First-principles data

Calculations on the (001) surface of CoHfSi<sub>2</sub> [No. 63] (7.8 Å thick film) with AM05 (remark: doubtful: it includes the strain energy of another functional's geometry) yield a surface energy σ of 1.87 J/m^2.
With SOGGA, we obtain for a neutral O vacancy (site 4 of 4) in K2TaNbO6 [Cm] (30-atom cell, from the pure elements) (remark: doubtful: it includes the strain energy of another functional's geometry) an E<sub>form</sub> of 5.74 eV.
Calculations on As<sub>O</sub> (5-fold site) in gurimite (Ba<sub>3</sub>O<sub>8</sub>V<sub>2</sub>) (1 of 16 replaced) with DD-r2SCANH (remark: doubtful) yield a calculated widest gap in the density of states around E<sub>F</sub> of 2.340 eV. In experiments on undoped Ba3O8V2 (rhombohedral, R-3m), the optical gap is 4.0 eV (fundamental absorption boundary, optical absorption).
Calculations on V<sub>Bi</sub><sup>0</sup> in Au<sub>4</sub>BiPd<sub>3</sub> [No. 139] (32-atom supercell) with GGA-PBEsol yield an electronic DOS in a window of about ±0.4 eV centered on the Fermi energy of 0.535 states/eV per atom.
Calculations on V<sub>Ru</sub><sup>0</sup> in IrLaP<sub>2</sub>Ru [No. 129] (30-atom cell, chemical potentials of the pure elements) with GGA-PBEsol yield an E<sub>form</sub> of 2.00 eV.
With WC, we obtain for As<sub>O</sub> (site 1 of 5) in triclinic CaGe<sub>2</sub>O<sub>5</sub> (1 of 20 replaced) a net magnetic moment of the simulation cell (spin only) of 1 Bohr magnetons and a max. atomic spin moment m<sub>s</sub> of 0.497 Bohr magnetons.
With HISS, we obtain for a 2D sheet of BaF<sub>12</sub>V<sub>2</sub> [No. 1] (2-layer-thick film) a calculated energy gap of 5.81 eV.
Calculations on CuAgB2Se4 [I-4] with GGA-PBEsol yield a Debye temperature derived from elastic moduli of 314.3 K.
Calculations on the (010) surface of Ag2Te2S [C2/m] (4.2 Å film) with r²SCAN yield a CBM depth below vacuum of 5.26 eV.
Calculations on NiZn<sub>3</sub>Zr<sub>4</sub> [No. 123] with r²SCAN yield an electronic DOS in a window of about ±0.4 eV centered on the Fermi energy of 0.740 states/eV per atom.
Calculations on andalusite-type Al<sub>2</sub>GeO<sub>5</sub> with r²SCAN yield a CBM effective mass of 0.42 m_e.
With HSE, we obtain for Al<sub>In</sub> in BrCuI<sub>3</sub>In [No. 1] (1 of 5 replaced) a calculated widest gap in the density of states around E<sub>F</sub> of 2.707 eV and a calculated energy gap between occupied and unoccupied states of 2.707 eV.
With r²SCAN, we obtain for Ti3WAl2C2 [P3m1] a unit-cell parameter a of 3.030 Å and a lattice parameter c of 13.65 Å.
Calculations on Sb substituting for Se (site 7 of 7) in a sheet of Sn4SSe7 (1 in 21) with HSE yield a vacuum work function of 5.73 eV.
With GGA-PBEsol, we obtain for the (10-10) surface of C<sub>2</sub>TiW [No. 157] (5.9 Å thick film) a surface energy σ of 2.49 J/m^2.
Calculations on V<sub>Sb</sub><sup>0</sup> in ordered Cs<sub>0.5</sub>K<sub>0.5</sub>CdSb [No. 164] (24-atom cell, chemical potentials of the pure elements) with DFT-LDA (remark: doubtful: it includes the strain energy of another functional's geometry) yield an E<sub>form</sub> of 2.27 eV.
With r²SCAN, we obtain for Cr<sub>W</sub> in delta-NW (1 of 18 replaced) a ΔE<sub>sub</sub> of -1.85 eV.
Calculations on V<sub>Rh</sub><sup>0</sup> (site 1 of 2) in CuRh<sub>3</sub> [No. 139] (Cu-rich limit, 32-atom supercell) with HSE (remark: doubtful: it includes the strain energy of another functional's geometry) yield an E<sub>form</sub> of 2.69 eV.
Calculations on CSi<sub>2</sub>Sn [No. 10] with r²SCAN yield a density ρ of 4.183 g/cm3, a mean NN distance of 2.004 Å, a unit-cell parameter a of 6.306 Å, a cell parameter along the b axis of 3.748 Å, a lattice parameter c of 6.577 Å and a cell angle beta (conventional cell) of 107.3 deg.
With DFT-LDA, we obtain for Se substituting for P in Ti4N2PSb [P-6m2] (1 in 4) an electronic DOS in a window of about ±0.4 eV centered on the Fermi energy of 0.533 states/eV per atom.
With HSE, we obtain for C<sub>2</sub>NNbTi<sub>2</sub> [No. 107] a calculated energy gap of 0.00 eV.
With PET-OMat-S (machine-learned potential), we obtain for IrY<sub>8</sub>Zn<sub>2</sub> [No. 12] a wavenumber of the lowest-lying optical phonon at the Brillouin zone centre (negative if imaginary) of 24.27 cm-1.
With GW (G₀W₀@r2SCAN), we obtain for the (100) surface of AlHfNbO<sub>6</sub> [No. 102] (7.0 Å thick film) a calculated direct band gap of 5.288 eV.
With GGA-PBEsol, we obtain for ordered ZrNbFe<sub>2</sub>As<sub>1.5</sub>P<sub>0.5</sub> [No. 6] a formation enthalpy of -0.82 eV atom⁻¹.